Pt5Ni4Cu (P4/mmm, tetragonal), (110) facet, 3.8 Å thick layer | DFT-LDA (remark: doubtful: it includes the strain energy of another functional's geometry) | surface energy: 2.88 J/m2
Y2Sc5N7 (C2/m, monoclinic), (100) facet, 10.2 Å thick layer | r²SCAN | surface energy: 1.46 J/m2
V2AuS4 (Imm2), (110) surface, 6.1 Å film | rMS-RPBEl (remark: doubtful: it includes the strain energy of another functional's geometry) | surface energy: 0.79 J/m2
SrSn2Te3 (C2/m, monoclinic), (010) facet, 20.5 Å thick layer | HSE (remark: doubtful: it includes the strain energy of another functional's geometry) | surface energy: 0.41 J/m2
Cs2Tl3Cl5 (C2/m, monoclinic), (100) facet, 20.0 Å thick layer | DFT-LDA (remark: doubtful: it includes the strain energy of another functional's geometry) | surface energy: 0.25 J/m2
MgCdSSe (Pmn2_1, orthorhombic), (100) facet, 10.4 Å thick layer | r²SCAN | surface energy: 0.45 J/m2
Rb2Cd2OSe2 (C2/m), (010) surface, 10.6 Å film | DFT-LDA (remark: doubtful: it includes the strain energy of another functional's geometry) | surface energy: 0.48 J/m2
Pd7GaAs2 (I4/mmm), (100) surface, 5.9 Å film | HSE (remark: doubtful: it includes the strain energy of another functional's geometry) | surface energy: 1.05 J/m2